Calculated properties

Q: What does r²SCAN on HSE06 geometries give for Ag on Hf's site in monoclinic HfO2 (space group P21/c) (charge -2, spin 1/2, about C1 symmetry, nucleus: Hf with 7 O at 1.99 to 2.27 Å, 3.7 Å from the atom with the most spin) (remark: hardly checked against measurements for such a metal; the isotropic part lacks core polarization)?
A: The isotropic hyperfine coupling constant of ¹⁷⁷Hf is 13.1 MHz and the ¹⁷⁷Hf anisotropic hyperfine parameter b (A∥ = a + 2b) is 1.23 MHz.

Task: estimate the HSE06 hybrid DFT result for Y on Zr's site next to interstitial H in HfZrO4 (space group Pc) (polar orthorhombic phase, Hf and Zr in alternate (001) planes, charge -1, spin 1/2, about C1 symmetry, nucleus: Hf with 7 O at 2.04 to 2.28 Å and 1 H at 2.40 Å, 3.38 Å from the atom with the most spin) (remark: hardly checked against measurements for such a metal; this charge is never the stable one; the isotropic part lacks core polarization).
Answer: isotropic hyperfine coupling constant of ¹⁷⁷Hf -9.23 MHz and ¹⁷⁷Hf anisotropic hyperfine parameter b (A∥ = a + 2b) 0.87 MHz

Q: What does r²SCAN on HSE06 geometries give for the Hf_{Ge}–Vac_{Ge} center in quartz-type GeO₂ (charge -1, spin 1/2, about C1 symmetry, nucleus: Hf with 6 O at 1.97 to 2.57 Å, part of the defect, 2.57 Å from the atom with the most spin) (remark: the isotropic part lacks core polarization)?
A: The isotropic hyperfine coupling constant of ¹⁷⁷Hf is -5.48 MHz and the ¹⁷⁷Hf anisotropic hyperfine parameter b (A∥ = a + 2b) is -0.32 MHz.

Task: estimate the HSE06 hybrid DFT result for the Y_{Hf}–Vac_{O} center in hafnon (HfSiO₄) (charge 0, spin 1/2, about Cs symmetry, nucleus: Hf with 8 O at 2.09 to 2.27 Å, 3.64 Å from the atom with the most spin) (remark: this charge is never the stable one; the isotropic part lacks core polarization).
Answer: isotropic hyperfine coupling constant of ¹⁷⁷Hf 24.7 MHz and ¹⁷⁷Hf anisotropic hyperfine parameter b (A∥ = a + 2b) 2.05 MHz

Task: estimate the DD-PBE0 on HSE06 geometries result for the B_{Si}–Hf_{Si} center in β-Si₃N₄ (space group P6₃/m) (charge 0, spin 1/2, about Cs symmetry, nucleus: Hf with 5 N at 1.97 to 2.62 Å, part of the defect, 2.04 Å from the atom with the most spin) (remark: the isotropic part lacks core polarization).
Answer: isotropic hyperfine coupling constant of ¹⁷⁷Hf -25.7 MHz and ¹⁷⁷Hf anisotropic hyperfine parameter b (A∥ = a + 2b) 4.79 MHz

Q: What does r²SCAN on HSE06 geometries give for the Hf_{La}–Vac_{La} center in A-type La₂O₃ (charge -1, spin 1/2, about C1 symmetry, nucleus: Hf with 6 O at 2.07 to 2.15 Å, part of the defect, 3.37 Å from the atom with the most spin) (remark: this charge is never the stable one; not fully relaxed; the isotropic part lacks core polarization)?
A: The isotropic hyperfine coupling constant of ¹⁷⁷Hf is -13.6 MHz and the ¹⁷⁷Hf anisotropic hyperfine parameter b (A∥ = a + 2b) is 0.81 MHz.